DFT (r2SCAN) predicts that Ir8La2Ca2As5P3 in Imm2 (remark: doubtful: the cell and its end members may not have kept one structure) has a mixing energy relative to CaLaIr4P4 and CaLaIr4As4 in the P4/mmm structure of -12.16 meV per atom.